With r²SCAN ΔSCF on r²SCAN+rVV10 geometries, we obtain for a Hf atom (in C8H13HfO; bonded to O and 6 C, and to 2 O of the surface) of the adsorbed product of the step O-H* + Hf(MeCp)2Me(OMe) → O-Hf(MeCp)Me(OMe)* + MeCpH on HfO2(-111) (monoclinic, hydroxylated, 2.3 terminal OH nm⁻² + 2.3 bridging OH nm⁻²) (coverage = 0.76/nm2) (remark: its lab check passed, but had no case like this; the product may have lower forms; less sure for a transition metal in a compound) a Hf 4f7/2 binding energy shift relative to the substrate peak of -0.31 eV, an initial-state term of ΔE_B(Hf 4f7/2) relative to the substrate line of -0.25 eV and a core-hole screening contribution to the Hf 4f7/2 BE shift relative to the substrate signal of -0.06 eV.